BaSr3Cl8 (Pm-3m) / r²SCAN50 (remark: doubtful: it includes the strain energy of another functional's geometry) / enthalpy of mixing ΔH_mix from the Fm-3m end members SrCl2 and BaCl2: 6.756 meV per atom
tetragonal ordered Ba0.5Sr0.5Cl2 (P4/mmm) / PET-MAD-S 1.6 (machine-learned potential) / enthalpy of mixing ΔH_mix from the Fm-3m end members SrCl2 and BaCl2: 6.510 meV per atom